Computed values

monoclinic ordered Ga0.2Al0.8As (space group No. 8) by DFT (PBEsol) -> computed lowest direct band-gap energy E_dir 1.552 eV